Calculated properties

[ωB97X-D3(BJ)] transition state of the gas-phase reaction HfCpCl3 + B(OH)(OSiH3)2 → Hf(OB(OSiH3)2)Cl3 + CpH, singlet path; second reactant: a molecular model of boron's hydroxyl; surface modeled: silica (remark: another of the model's groups binds in the highest saddle, which may lie too low): modulus of the imaginary frequency ω‡ = 1369 1/cm, length of the extra hafnium-oxygen bond connecting the two reaction partners = 2.33 Å, Mayer bond order of the additional Hf–O bond between the two reactants = 0.29, length of the extra carbon-hydrogen bond connecting the two reaction partners = 1.76 Å, Mayer bond order of the additional C–H bond between the two reactants = 0.17, net charge of the first reactant fragment from Hirshfeld population analysis = -0.05 e
[DFT (r2SCAN)] amorphous InGaZnO_x (In/Ga/Zn molar ratio 1/1/4), O atom (bonded to 1 In, 1 Ga and 2 Zn; 2.90 Å from the defect) at interstitial H (charge +1; as a hydroxyl; nearest metals Zn at 2.3 Å, Ga at 2.5 Å, Zn at 2.5 Å, In at 2.6 Å and Zn at 2.9 Å) (remark: not checked against measurements; a learned potential made the glass; includes a lasting rearrangement of the glass; without the cell's charged background, about 0.2 eV higher per unit of positive charge; with the core hole its sign may differ): initial-state O 1s binding energy relative to the average for oxygen in the defect-free film = 0.46 eV, initial-state contribution to the O 1s binding energy shift, referenced to the same atom with no defect present = 0.08 eV
[r²SCAN+rVV10//rev-vdW-DF2] PH₃/Ru(0001) adsorption system (remark: the same calculation in rev-vdW-DF2 missed its lab check; some starts fell apart, so it may be short-lived): adsorption energy E_ads (negative = bound) = -1.85 eV
[LAK on r²SCAN geometries] amorphous InGaZnO_x (In/Ga/Zn molar ratio 4/1/1), O atom (bonded to 2 In, 1 Ga and 1 Zn; 3.74 Å from the defect) at interstitial H (charge -1; as H on metal; nearest metals In at 1.9 Å, Zn at 2.0 Å, In at 2.0 Å, Ga at 3.2 Å and In at 3.5 Å) (remark: such values missed their lab check; a learned potential made the glass; usually not the lowest form at this charge): ¹⁷O NMR quadrupolar coupling parameter C_Q = 2.39 MHz
[HSE06 ΔSCF on r²SCAN+rVV10 geometries] hydroxyl-terminated alpha-Al₂O₃(11̄02) with 4.1 terminal and 4.1 bridging OH groups per square nanometer, Si atom (in C3H9Si; bonded to 3 C, and to O of the surface) of the adsorbed product of the step O-H* + SiMe3(NMe2) → O-SiMe3* + HNMe2, coverage 0.82 × 10¹⁴ cm⁻² (remark: not checked against measurements; the product may have lower forms): Si 2p3/2 BE shift relative to gas-phase TMSDMA (Si bonded to N and 3 C) = -0.73 eV
[r²SCAN+rVV10//rev-vdW-DF2] CH₄* dissociation to CH₃* + H* on Si-terminated IrSi(011) (cell axes ordered b < a < c) (remark: the same calculation in rev-vdW-DF2 missed its lab check): forward activation barrier from the adsorbed reactant = 0.95 eV, Ea,app (from the gas-phase reactant) = 0.76 eV
[DFT (r2SCAN)] m-hafnium dioxide, As_{O}, O site type: 3 × Hf at mean 2.08 Å, spin polarization 0 μB at q = +1 and 1 μB at q = 0 (remark: it has rearranged away from the named sites; a lower electronic state was found; one charge is never the lowest (negative U); the host also self-traps holes; such energies were too low in their lab check): vertical transition energy for radiative hole capture, initial charge state 0 = 1.21 eV, Franck-Condon photoionization energy for hole release from charge +1 = 4.43 eV
[rev-vdW-DF2] surface reaction CoH(PF₃)₄(ads) + H(ads) → Co(PF₃)₄(ads) + H₂(ads) on Co/Si-terminated CoSi(100) (remark: this method puts whole depositions too far uphill): reaction energy E_rxn, non-interacting separate adsorbates = -0.31 eV
[ωB97M-V/SMD//B3LYP-D4] the aqueous cleavage of the Si-Ge bond of SiH(GeH3)F-GeH3 (a cluster model of SiGe) by water, 3 further explicit waters, in pure water, associative path (remark: this method missed its lab check; ωB97M-V's barriers for Ge and SiGe are far above those from measured etch rates): gas-phase electronic energy term in the Gibbs free energy barrier ΔG‡ at 25 °C = 95.2 kJ/mol, contribution of implicit solvation to the free energy of activation at 25 °C = -65.5 kJ/mol, vibrational zero-point term in the activation Gibbs energy at T = 25 °C = 0.2 kJ/mol, ΔH‡_thermal (25 °C, excl. ZPE) = 0.2 kJ/mol, entropy term (-TΔS) of the free energy barrier at 25 °C = 42.0 kJ/mol
[RPBE] Cu_6/θ-TaN(0001) with 1 ML NH occupying the next N sites, not reacted with the substrate (remark: the same calculation in r2SCAN+rVV10 missed its lab check; a lower flat form between the capping groups may have been missed; an idealized termination): energy of the heaped or upright form less the flat-lying form = 0.17 eV
[r²SCAN+rVV10] Si(100) 2×1 with both atoms of every dimer bearing one H, after 0.8 HCl per nm² have adsorbed, surface unit cell of 1.18 nm² (remark: a rebuilt layer, which a real surface needn't reach; this method missed its lab check on level shifts): Ev of the slab relative to E_vac = -5.44 eV, E_CBM − E_vac of the slab = -3.97 eV
[scalar-relativistic r²SCAN] neutral He atom interacting with a neutral Tl atom in vacuum, lowest electronic state found, positive when Tl carries the partial positive charge: permanent dipole moment (PDM) at R = 1.4 Å = -2.10 D, permanent dipole moment (PDM) at R = 1.5 Å = -1.82 D, permanent dipole moment (PDM) at R = 1.6 Å = -1.56 D, permanent dipole moment (PDM) at R = 1.8 Å = -1.11 D, permanent dipole moment (PDM) at R = 2 Å = -0.77 D, permanent dipole moment (PDM) at R = 2.2 Å = -0.52 D
[r²SCAN+rVV10] Et2S adsorbed on α-cristobalite SiO2(101) with 4.9 single silanols per nm², associative (non-dissociative) adsorption at 0.61 nm⁻² (remark: this method missed its lab check): adsorption energy (negative if bound) = -0.75 eV
[r²SCAN on r²SCAN+rVV10 geometries] bare W(110) surface, surface W atom (bonded to H and 10 W, and to 2 C of the adsorbate; 0.1 Å above the adsorbate-free surface's top heavy atom) beside reacted GaEt3 (split into C4H10Ga (on W) and C2H5 (on W)), coverage 0.88 × 10¹⁴ cm⁻² (remark: other products may be lower): ground-state Bader charge of W = 0.21 e, Bader charge of W with the core hole (hole charge included) = -0.36 e
[rev-vdW-DF2] HF adsorbed on Si-terminated hexagonal MoSi2(10-11): fluorine–hydrogen bond length in the adsorbate = 0.95 Å
[HSE06+rVV10 on r²SCAN+rVV10 geometries] one yttrium atom on a suspended hexagonal BN single layer with one nitrogen monovacancy, relaxed adsorption geometry, approach from above, periodic sheet of 71 atoms: energy of the highest occupied state referenced to the atom-side vacuum level = -3.60 eV, ε_LUMO relative to E_vac on the atom's side = -2.56 eV
[HSE06 on r²SCAN geometries] amorphous InGaZnO_x (In/Ga/Zn molar ratio 1/3/2), Ga atom (bonded to 5 O at 1.86 to 2.07 Å), defect-free, melt-quenched sample 5 (remark: such values missed their lab check; a learned potential made the glass): C_Q (e²qQ/h) of ⁷¹Ga = 13.0 MHz
[r²SCAN-D4//ωB97X-D3(BJ)] gas-phase dissociation InMe(OSiMe3) → InMe + OSiMe3 (remark: not checked against measurements): bond strength (BDE, 0 K) = 2.72 eV
[HSE06 on r²SCAN geometries] Ga₂O₃ (amorphous), Ga atom (bonded to 5 O; 3.34 Å from the defect) at an O vacancy (charge 0; the missing O was bonded to 3 Ga; nearest metals Ga at 1.3 Å, Ga at 1.7 Å, Ga at 2.4 Å, Ga at 3.3 Å and Ga at 3.7 Å) (remark: such values missed their lab check; a learned potential made the glass): C_Q (e²qQ/h) of ⁷¹Ga = 12.6 MHz
[PBE0-D3(BJ)//ωB97X-D3(BJ)] dipolar dissociation (DD) channel e⁻ + SiCl₂(AsH₃) → Cl⁻ + [SiCl(AsH₃)]⁺ + e⁻ (gas phase) (remark: not checked against measurements): thermochemical threshold at 0 K = 7.29 eV
[ωB97X-D3(BJ)] intermediate of the gas-phase ligand exchange RuCp2 + AlCl3 → RuCpCl + AlCpCl2, S = 0, new bonds formed and old bonds not yet broken: Ru-C bond length (bond that breaks during the reaction) = 2.32 Å, Mayer bond order of the reaction's scissile Ru–C bond = 0.85, Al-Cl bond length (bond that breaks during the reaction) = 2.19 Å, Mayer bond order of the reaction's scissile Al–Cl bond = 0.78, d(Ru–Cl) for the bond formed by the reaction = 2.45 Å, Ru–Cl Mayer BO (bond made in the reaction) = 0.49
[HSE06 + Boltzmann transport with a constant mean free path] BaTl₂ (P6₃/mmc), at the r2SCAN equilibrium geometry (remark: the same calculation in r2SCAN missed its lab check; the mean Hall coefficient's sign depends on the scattering that is assumed): apparent Hall density at T = 295 K based on the magnitude of the average RH = 1.81 ×10²² cm⁻³, Hall mobility μH at 295 K per nanometer of mean free path = 0.310 cm2/V·s
[r²SCAN+rVV10 + transition-state theory with a kT/h prefactor] V_O defect in the interface region of a-Al₂O₃ on a-SiO₂, 0.6 Å into the amorphous Al2O3 from interface 1, total charge 0, reaction: the O vacancy + H2 → 2 H on its cations (remark: one path at one site in one model; not checked against measurements): decadic logarithm of the forward rate constant in 1/s, corrected for zero-point energy, at 125 °C = 4.9, decadic logarithm of the forward rate constant in 1/s, corrected for zero-point energy, at 400 °C = 8.4, base-10 logarithm of the reverse rate constant (s⁻¹) including zero-point energy at 125 °C = -8.7, base-10 logarithm of the reverse rate constant (s⁻¹) including zero-point energy at 400 °C = 0.3
[DFT (r2SCAN)] Σ75 (7-51)[11-2] symmetric tilt grain boundary in rock-salt TaC (remark: not checked against measurements; a lower structure may exist; may depend on the cell's size): work of separation into two free surfaces = 3.38 J m⁻²
[RPBE//r²SCAN+rVV10] clean Ni(100) surface after uptake of 1.0 N atoms/nm², reaction N(g) → N(surface), surface unit cell of 0.96 nm² (remark: r2SCAN+rVV10 missed its lab check; its electronic state is in doubt): mean reaction energy between zero coverage and this coverage = -5.61 eV
[DFT (r2SCAN)] an extra Cl atom in amorphous Ta2N, mean over cells, at the highest saddle of the easiest endless path (remark: a learned potential made the glass): distance from Cl to the nearest host atom = 2.35 Å, coordination number of Cl = 7
[DFT (r2SCAN)] Cu Σ5 (001) twist GB (fcc) with In, 1 solute atom per 0.64 nm² (remark: only its sign was checked against measurements): Rice-Wang embrittlement energy per solute atom, signed negative for embrittlers and positive for cohesion enhancers, solute at its lowest-energy site on either fracture surface = -0.57 eV, Δ(2γ_int), solute at its most stable site on either fracture surface = -0.14 J m⁻²
[B3LYP-D4/C-PCM] fourth transition state in the aqueous cleavage of the Si-O bond of SiF3-OSiH3 (a cluster model of SiO2) by water (helped by H2PO4⁻), 3 further explicit waters, etchant at 1 mol/L, associative path; at this point: Si-O breaks: d(Si–O) for the bond to the leaving group = 2.482 Å, modulus of the imaginary frequency ωi = 47 1/cm
[r²SCAN on HSE06 geometries] disilicon dinitride oxide (Si₂N₂O) (Cmc2₁), B_{Si}–V_{N} pair, charge -1, spin 1/2, about C1 symmetry, nucleus: O with 2 Si at 1.61 to 1.65 Å, 4.71 Å from the atom with the most spin (remark: this charge is never the stable one): ¹⁷O quadrupole coupling constant = -4.64 MHz, Voronoi atomic spin population ρ = 0.036 electrons
[harmonic transition-state theory on optB88-vdW//rev-vdW-DF2] the reaction B2* → 2 B* on Al-terminated Al3Ti(110) (remark: the same calculation in rev-vdW-DF2 missed its lab check on barriers; the saddle has no imaginary mode on a rigid slab; a lower path, on which other bonds change too, may exist): base-10 logarithm of the forward reaction rate constant in s⁻¹ at 200 °C = -10.0, base-10 logarithm of the forward reaction rate constant in s⁻¹ at 300 °C = -5.9, base-10 logarithm of the forward reaction rate constant in s⁻¹ at 400 °C = -3.0
[LAK on r²SCAN geometries] amorphous In-Zn mixed oxide with a molar In-to-Zn ratio of 1:1, O atom (bonded to 1 In and 2 Zn; to 1 In and 3 Zn without the defect; 2.35 Å from the defect) at interstitial H (charge -1; as a hydroxyl; nearest metals In at 2.6 Å, In at 2.7 Å, In at 2.7 Å, Zn at 2.9 Å and Zn at 3.1 Å) (remark: such values missed their lab check; a learned potential made the glass; metals trap two of the electrons, and in HSE06 such forms are almost never as stable as charge +1; includes a lasting rearrangement of the glass): ¹⁷O NMR quadrupolar coupling parameter C_Q = -3.96 MHz
[PBE0-D3(BJ)//ωB97X-D3(BJ)] gas-phase dissociation TiF(NMe2) → Ti(NMe2) + F (remark: not checked against measurements; a ground state's spin is unsure): bond strength (BDE, 0 K) = 6.37 eV